Calculated properties

PBE predicts that a freestanding sheet of Pb2SSe has a calculated lowest direct bandgap of 1.335 eV.
HSE06 predicts that ZnSnO2 (Pm) has a calculated lowest direct bandgap of 1.527 eV.
r2SCAN0 gives AlYBN3 (P3m1) a calculated lowest direct bandgap of 3.846 eV.
RPBE gives AgBr (Fm-3m) (on the lattice of AgCl) a calculated lowest direct bandgap of 3.040 eV. When unstrained AgBr (phase not stated) is measured, the smallest direct gap is 4.44 eV (4.2 K, exciton peak plus binding energy, optical absorption).